First-principles data

According to WC, Mg4SnGeSi2N8 (#1) (remark: doubtful: it includes the strain energy of another functional's geometry) has an E_mix (ref. Mg2GeSiN4 and Mg2SnSiN4, both Pc) of 6.835 meV atom⁻¹.